DFT results

Within r²SCAN, carbon on the silicon site complexed with substitutional sulfur on the carbon site in 4H-silicon carbide (polytype 4H, total charge Q = +1, local symmetry Cs) is found to have an average C–C bond length over 3 bonds to the defect C of 1.581 angstrom and a net integrated spin magnetization of 1 μB.